DFT results

ZrSeTe in P-6m2, +1% axial strain in the [11-20] direction by PBE+D3(BJ) => a-axis length 3.727 Å, unit-cell parameter c 13.18 Å, crystal density 6.173 g/cm^3, mean NN distance 2.797 Å, d_min(Se–first shell) 2.719 Å, longest center-to-vertex distance in the Se coordination polyhedron 2.731 Å
L12 Rh3Ta by rev-vdW-DF2 (remark: without LO-TO splitting) => highest optical phonon frequency at Γ 228 cm^-1
Sr2AlNbO6 in P4/mmm, -2% biaxial strain in the (100) plane by rSCAN => average volume per atom 12 Å³/atom
Cd2FeSiO5 in P4/nmm by r2SCAN => largest on-site spin moment 3.670 μB